compound & symmetry & functional & remark & energy of mixing from W2O3I4 and W2O3Br4 in the C2/m structure [meV/atom] \\
\hline
monoclinic W₂O₃IBr₃ & Cm, No. 8 & PET-MAD-S 1.6 (machine-learned potential) & doubtful: it includes the strain energy of another functional's geometry & -6.794 \\